Simulation summary

Within r2SCAN meta-GGA, Si: silicon with 3 N added and 1 Si removed, in charge state +1, structure 7404fc is found to have an energy referenced to the starting point of -1.60 eV.